Within HSE06 hybrid DFT, substitutional iron in diamond cubic silicon in Fd-3m, #227 (charge +1, spin 3/2, about Cs symmetry, nucleus: Fe with 4 Si at 2.36 to 2.43 Å, part of the defect and with the most spin) (remark: transition-metal guests' couplings missed their lab check; not fully relaxed; may be spin-contaminated; not a gapped ground state in this method; sensitive to the k-mesh; the orbital term is left out, and may be large) is found to have a principal value of A(⁵⁷Fe) closest to zero of 10.3 MHz, a principal component of the ⁵⁷Fe hyperfine tensor (second largest in magnitude) of -10.6 MHz, a ⁵⁷Fe HFC tensor eigenvalue of greatest magnitude of -11.6 MHz and a core contribution to A_iso(⁵⁷Fe) of -33.2 MHz.